First-principles data

TASK gives In4GaP3As2 [Cm] a calculated smallest direct gap of 1.403 eV.